DFT results

Crystal; System; Functional; Remark; C 1s core-electron binding energy shift (ΔCEBE) relative to C attached to 3 H and one N in gaseous Sn(N(CH3)2)4 [eV]
α-cristobalite SiO2(101) surface with 4.9 single silanol groups per nm²; "C atom (in C6H17N3Sn; bonded to 3 H and N; one of 5 alike) of the adsorbed product of the step O-Sn(NMe2)3* + H → O-Sn(NMe2)2(NMeCH2)* + H2 (earlier: Sn(NMe2)4 binds at O-H and loses NMe2 as HNMe2), adsorbate coverage of 0.61 per nm²"; HSE06 ΔSCF on r2SCAN+rVV10 geometries; "not checked against measurements; the product may have lower forms"; 0.56